amorphous phase of InGaZnO$_{4}$ (3 K/ps quench), O atom (bonded to 1 Ga and 2 Zn at 1.82 to 1.96 Å), quenched structure 1, no defects
functional: DFT-r2SCAN
remark: such values missed their lab check; a learned potential made the glass
¹⁷O quadrupole coupling C_Q (eQV_zz/h): -4.33 MHz
quadrupolar asymmetry: 0.64

bare RuAl (110) substrate, Ge atom (in ClGe; bonded to Cl, and to 2 Ru of the surface) of reacted GeCl4 (split into ClGe (on Ru) and 3 × Cl (on Al and Ru)), at a coverage of 1.00/nm²
functional: r2SCAN ΔSCF on r2SCAN+rVV10 geometries
remark: not checked against measurements; a 3p hole stands in for the 3d one; other products may be lower
germanium 3d5/2 core-electron binding energy shift (ΔCEBE) from Ge bonded to 4 Cl in gaseous GeCl$_{4}$, after addition of the work function of the surface without adsorbate: -5.42 eV
initial-state Ge 3d5/2 binding energy shift (vs. Ge bound to 4 Cl in gaseous GeCl$_{4}$, work function of the adsorbate-free surface added): -2.21 eV
relaxation contribution to the Ge 3d5/2 chemical shift relative to Ge bonded to 4 Cl in the free GeCl$_{4}$ molecule, after addition of the adsorbate-free substrate's work function: -3.21 eV

gas-phase reaction WO2Cl2 → WO2Cl + Cl
functional: PBE0-D3(BJ)
W-Cl bond length to the leaving ligand in the reactant: 2.246 Å
Wiberg-Mayer bond order to the leaving group (total): 0.90
relaxed force constant (1/compliance constant) of the scissile bond: 306 N/m
QTAIM charge of the leaving ligand in the reactant: -0.51 e
D$_{e}$ to unrelaxed fragments: 469 kJ mol⁻¹

zinc-blende AlP, Al-site Sn, defect charge of +1
functional: DFT-PBEsol
Sn-P bond length (4 nearest P atoms): 2.50 Å
radial force constant k$_{r}$ between Sn and each of its 4 nearest P neighbours: 7.2 eV/Å²